Simulation summary

* Si (Fd-3m), ordered alloy with B on 1 of 32 Si sites, neutral Si31B cell of symmetry I-43m, in tension along [111], other stresses relaxed: DFT-r2SCAN transverse strain ε⊥ orthogonal to [1-10] and the load under an applied tensile strain of 15% -1.7 %, transverse strain ε⊥ orthogonal to [1-10] and the load under an applied tensile strain of 16.2% -1.8 %, transverse strain ε⊥ orthogonal to [1-10] and the load under an applied tensile strain of 16.9% -1.8 %